Ti2NiAl in I4/mmm, neutral Al-on-Ni antisite, 32-atom cell / optPBE-vdW / density of states within about 0.4 eV of the Fermi energy 1.066 states/eV per atom
orthorhombic Ag$_2$GeO$_3$ in Cmc2$_1$ / HSE06 (remark: doubtful: it relaxed to a cell whose proportions differ from the given one's by over 8%) / calculated band gap 1.47 eV; vs observed: Ag2GeO3 (phase not stated): band gap 1.8 eV
GaBP2 in P-4m2 / GW (G0W0@r²SCAN) / calculated width of the largest electronic gap close to E$_F$ 1.287 eV / calculated ε(lowest unoccupied) − ε(highest occupied) 1.287 eV
tetragonal Co$_2$InIr$_2$Ti$_2$Zn in P$\bar{4}$m2, tin-for-indium substitution, 1-in-4 replacement / LDA (remark: doubtful: it includes the strain energy of another functional's geometry) / substitution energy E$_{sub}$ -0.19 eV
In5AlP4Sb2 in Pmm2 / DD-PBE0 / calculated width of the largest electronic gap close to E$_F$ 0.524 eV / calculated ε(lowest unoccupied) − ε(highest occupied) 0.524 eV
La2Au3 in I4/mmm, Pt substituting for Au (next to 6 Au and 8 La), 1 in 15 / BLYP / density of states within about 0.4 eV of the Fermi energy 0.632 states/eV per atom
tetragonal Au$_4$CaCd$_2$ in I4/mmm, palladium-for-gold substitution, 1-in-16 replacement / r2SCAN / density of states within about 0.4 eV of the Fermi energy 0.282 states/eV per atom
triclinic Mo$_9$Ta$_2$ in P$\bar{1}$ / PET-MAD-S 1.6 (machine-learned potential) / average volume per atom 16.1 Å3/atom
triclinic Cl$_3$Fe in P1, manganese-for-iron substitution (site 1 of 2), 1-in-8 replacement / r²SCAN+D3(BJ) (remark: doubtful: it includes the strain energy of another functional's geometry) / substitution energy E$_{sub}$ -0.63 eV
triclinic C$_4$K$_3$N$_4$O$_2$Re in P$\bar{1}$ / DD-r²SCANH / calculated width of the largest electronic gap close to E$_F$ 6.510 eV / calculated ε(lowest unoccupied) − ε(highest occupied) 6.510 eV
Sr8Ag in I4/mmm, (100) surface, 13.7 Å film / r²SCAN+rVV10+SOC / density of states within about 0.2 eV of the Fermi energy 1.275 states/eV per atom
Ti4Co7Ge6 in Im-3m, Al substituting for Co (6-fold site), 1 in 14 / r2SCAN / density of states within about 0.4 eV of the Fermi energy 0.767 states/eV per atom
monoclinic I$_3$InMn in C2/m, (110)-oriented surface, 8.5 Å slab / HSE12 (remark: not the ground state) / calculated band gap 3.23 eV
CaMgSn2P4O16 in C2/m / r²SCAN+rVV10 / formation enthalpy -2.58 eV per atom
trigonal As$_2$LaLi$_3$ in P$\bar{3}$m1 / PET-OMat-S (machine-learned potential) / average volume per atom 19.3 Å3/atom
LaRuNiGa2 in P4/nmm, (100) surface, 6.5 Å film / PBEsol / γ$_{surf}$ 1.46 J/m²